DFT results

We ran DFT (LDA) on CdI2-type hafnium diselenide (+4.5% shear strain between [1-100] and [0001]) and found that its lowest optical-branch frequency at the BZ center (negative for an imaginary mode) is 97.51 1/cm.